## gas-phase dissociative ionization e⁻ + Sn(NMe2)2 → Sn(NMe2) + NMe2⁺ (rearranged) + 2 e⁻
r2SCAN-D4//ωB97X-D3(BJ) results
remark: not checked against measurements
thermochemical threshold Eth(0 K): 8.34 eV

## gas-phase dissociative electron attachment e⁻ + InH(NMe3) → In(NMe3)⁻ (as loosely held pieces) + H
r2SCAN-D4//ωB97X-D3(BJ) results
remark: not checked against measurements; another form is lower in this method
thermochemical threshold Eth(0 K): 2.38 eV

## gas-phase ion-pair formation e⁻ + Ru(NMe2) → Ru⁻ + NMe2⁺ (rearranged) + e⁻
ωB97M-V//ωB97X-D3(BJ) results
remark: not checked against measurements; an atom's spin-orbit lowering may be too small
thermochemical threshold Eth(0 K): 7.14 eV

## gas-phase dissociative ionization e⁻ + BMe3(NMe3) → BMe2(NMe3) + CH3⁺ + 2 e⁻
CCSD(T)//ωB97X-D3(BJ) results
remark: not checked against measurements
thermochemical threshold Eth(0 K): 13.85 eV

## gas-phase ion-pair formation e⁻ + SnMe3(OSiH3) → SnMe3⁺ + SiH3O⁻ + e⁻
CCSD(T)//ωB97X-D3(BJ) results
remark: not checked against measurements
thermochemical threshold Eth(0 K): 7.62 eV

## gas-phase dissociative ionization e⁻ + GeMe3(OSiH3) → GeMe3⁺ + SiH3O + 2 e⁻
CCSD(T)//ωB97X-D3(BJ) results
remark: not checked against measurements
thermochemical threshold Eth(0 K): 11.29 eV

## gas-phase dissociative ionization e⁻ + CrCp(OH) → CrCp + OH⁺ + 2 e⁻
B2GP-PLYP-D3(BJ)//ωB97X-D3(BJ) results
remark: not checked against measurements
thermochemical threshold Eth(0 K): 17.34 eV

## gas-phase dissociative ionization e⁻ + Se(NHMe)(NEtMe) → Se(NHMe)⁺ + NEtMe + 2 e⁻
ωB97M-V//ωB97X-D3(BJ) results
remark: not checked against measurements
thermochemical threshold Eth(0 K): 9.91 eV

## gas-phase ion-pair formation e⁻ + ZrH(vinyl)3 → ZrH(vinyl)2⁺ + C2H3⁻ + e⁻
ωB97M-V//ωB97X-D3(BJ) results
remark: not checked against measurements
thermochemical threshold Eth(0 K): 8.93 eV

## gas-phase dissociative electron attachment e⁻ + Mn(iPr-amd)2 → Mn(iPr-amd) + iPr-amd⁻, iPr-amd: N,N'-diisopropylacetamidinato
ωB97M-V//ωB97X-D3(BJ) results
remark: not checked against measurements
thermochemical threshold Eth(0 K): 2.31 eV

## gas-phase dissociative electron attachment e⁻ + Ti(C5Me5)H3 → TiH3⁻ + C5Me5
ωB97M-V//ωB97X-D3(BJ) results
remark: not checked against measurements
thermochemical threshold Eth(0 K): 2.59 eV

## gas-phase ion-pair formation e⁻ + Mn(OH)(acac) → Mn(acac)⁺ + OH⁻ + e⁻, acac: acetylacetonato
ωB97M-V//ωB97X-D3(BJ) results
remark: not checked against measurements
thermochemical threshold Eth(0 K): 8.85 eV

## gas-phase dissociative electron attachment e⁻ + MgCl(OtBu) → MgCl + OtBu⁻
CCSD(T)//ωB97X-D3(BJ) results
remark: not checked against measurements
thermochemical threshold Eth(0 K): 2.41 eV

## gas-phase ion-pair formation e⁻ + SeH(OSiMe3) → SeH⁻ + OSiMe3⁺ (rearranged) + e⁻
PBE0-D3(BJ)//ωB97X-D3(BJ) results
remark: not checked against measurements
thermochemical threshold Eth(0 K): 6.54 eV

## gas-phase dissociative electron attachment e⁻ + InCl3(NHMe2) → InCl3⁻ + HNMe2
CCSD(T)//ωB97X-D3(BJ) results
remark: not checked against measurements
thermochemical threshold Eth(0 K): -0.84 eV

## gas-phase dissociative ionization e⁻ + MoF5(SMe) → MoF5 + SMe⁺ (rearranged) + 2 e⁻
ωB97M-V//ωB97X-D3(BJ) results
remark: not checked against measurements; far from the other functionals
thermochemical threshold Eth(0 K): 8.94 eV

## the gas-phase ion-pair formation e⁻ + AlMe(acac) → Al(acac)⁺ + CH3⁻ + e⁻, acac: acetylacetonato
CCSD(T)//ωB97X-D3(BJ) results
remark: not checked against measurements
thermochemical threshold Eth(0 K): 8.66 eV

## gas-phase ion-pair formation e⁻ + Ti(C5Me5)H3 → Ti(C5Me5)H2⁺ + H⁻ + e⁻
r2SCAN-D4//ωB97X-D3(BJ) results
remark: not checked against measurements
thermochemical threshold Eth(0 K): 8.13 eV

## gas-phase dissociative ionization e⁻ + CoCp(C2H4) → CoCp + C2H4⁺ + 2 e⁻
CCSD(T)//ωB97X-D3(BJ) results
remark: not checked against measurements; spin-contaminated
thermochemical threshold Eth(0 K): 12.30 eV

## gas-phase dissociative electron attachment e⁻ + MgCp(SiH3) → MgCp⁻ + SiH3
PBE0-D3(BJ)//ωB97X-D3(BJ) results
remark: not checked against measurements
thermochemical threshold Eth(0 K): 1.64 eV

## the gas-phase dissociative electron attachment e⁻ + GaCp3 → GaCp2 + Cp⁻
r2SCAN-D4//ωB97X-D3(BJ) results
remark: not checked against measurements
thermochemical threshold Eth(0 K): 0.71 eV

## dissociative electron attachment to gas-phase TaCl₄Br yielding TaCl₄⁻ + Br
CCSD(T)//ωB97X-D3(BJ) results
remark: not checked against measurements; a ground state's spin is unsure
thermochemical threshold Eth(0 K): 1.09 eV

## gas-phase dissociative ionization e⁻ + SeMe(tBu) → Se(tBu) + CH3⁺ + 2 e⁻
B2GP-PLYP-D3(BJ)//ωB97X-D3(BJ) results
remark: not checked against measurements
thermochemical threshold Eth(0 K): 12.36 eV

## the gas-phase dissociative electron attachment e⁻ + SiCl3(OiPr) → SiCl3⁻ + OiPr
CCSD(T)//ωB97X-D3(BJ) results
remark: not checked against measurements
thermochemical threshold Eth(0 K): 2.32 eV

## the gas-phase ion-pair formation e⁻ + GaH2(hmds) → GaH(hmds)⁺ + H⁻ + e⁻, hmds: bis(trimethylsilyl)amido
PBE0-D3(BJ)//ωB97X-D3(BJ) results
remark: not checked against measurements
thermochemical threshold Eth(0 K): 8.47 eV

## the gas-phase ion-pair formation e⁻ + SbH2(OtBu) → SbH2⁻ + OtBu⁺ (rearranged) + e⁻
r2SCAN-D4//ωB97X-D3(BJ) results
remark: not checked against measurements
thermochemical threshold Eth(0 K): 7.18 eV

## gas-phase dissociative ionization e⁻ + NiH(dmamp) → Ni(dmamp) + H⁺ + 2 e⁻, dmamp: 1-dimethylamino-2-methyl-2-propoxo
ωB97M-V//ωB97X-D3(BJ) results
remark: not checked against measurements
thermochemical threshold Eth(0 K): 16.27 eV

## gas-phase ion-pair formation e⁻ + SiMe3(NMe2) → SiMe3⁻ + NMe2⁺ (rearranged) + e⁻
B2GP-PLYP-D3(BJ)//ωB97X-D3(BJ) results
remark: not checked against measurements
thermochemical threshold Eth(0 K): 9.00 eV

## gas-phase dissociative electron attachment e⁻ + Hf(NMe2)3(SMe) → Hf(NMe2)3 + SMe⁻
PBE0-D3(BJ)//ωB97X-D3(BJ) results
remark: not checked against measurements
thermochemical threshold Eth(0 K): 2.33 eV

## the gas-phase dissociative ionization e⁻ + Y(NH2)(NMe2)2 → Y(NMe2)2 + NH2⁺ + 2 e⁻
B2GP-PLYP-D3(BJ)//ωB97X-D3(BJ) results
remark: not checked against measurements
thermochemical threshold Eth(0 K): 15.19 eV

## gas-phase dissociative ionization e⁻ + 4-MeOC6H4NH2 → C7H8NO (SMILES COc1ccc([NH])cc1) + H⁺ + 2 e⁻, parent molecule: 4-methoxyaniline
CCSD(T)//ωB97X-D3(BJ) results
thermochemical threshold Eth(0 K): 17.34 eV

## gas-phase dissociative ionization e⁻ + MnCp(CO)(N2) → MnCp(N2)⁺ + CO + 2 e⁻
ωB97M-V//ωB97X-D3(BJ) results
remark: not checked against measurements; a ground state's spin is unsure
thermochemical threshold Eth(0 K): 6.61 eV